Computed values

Compound & Space group & Functional & Modulus of elasticity in shear [GPa] & Elastic modulus (E) [GPa] & Poisson coefficient & Crystal density [g/cm3] & Bulk modulus [GPa] & Universal anisotropy index A^U \\
\hline
CaTi4Se8 & R-3m & DFT (r2SCAN) & 25.8 & 63.3 & 0.23 & 4.53 & 35.4 & 1.5 \\